DFT results

the gas-phase reaction CoCp(CO) + cyclo[NHSiH2NHSiH2] → CoH(cyclo[NSiH2NHSiH2])Cp(CO), second reactant: a molecular model of a silazane ring of two Si; surface modeled: silicon nitride by PBE0-D3(BJ)//ωB97X-D3(BJ) (remark: not checked against measurements; a structure keeps a stray imaginary mode) -> activation enthalpy at 298 K (from separated reactants, triplet path) 118.8 kJ/mol